Computed values

Task: estimate the PBEsol result for Pt5CoSi2Ge (Pm) (+2% biaxial strain in the (001) plane, other dimensions held).
Answer: average nearest-neighbor distance 2.412 Å, distance from cobalt to the closest atom in its first coordination shell 2.345 Å and longest Co bond length in the first coordination shell 2.408 Å

Task: estimate the PBE result for monoclinic AsFe3P2Rh3 (#6) (under uniaxial strain of +0.75% in the [010] direction).
Answer: longest As bond length in the first coordination shell 2.573 Å and mean lateral strain ε_lat -0.330 %